Computed values

At the r2SCAN+rVV10 level, the reaction Al(CH3)2* → AlCH3* + CH3* (decomposition of an adsorbed fragment; the group's CH3 moves to a surface Ga atom that is two bonds from its site, and its Al atom bonds to a surface As atom that is bonded to its site) at a threefold atom at the trench's edge and the dimer atom that it bears (Ga-CH3 and As-Al(CH3)2) on β2(2×4) reconstruction of otherwise bare GaAs(001) (2.55 nm² cell) (remark: the surface rearranged as it relaxed) shows a C-Ga distance at the transition state (a bond that the reaction forms) of 2.06 Å, a Al-As distance at the transition state (a bond that the reaction forms) of 2.35 Å, a Al-C distance at the transition state (a bond that the reaction breaks) of 2.44 Å and a lower bound on the transition state's imaginary frequency of 130 cm-1.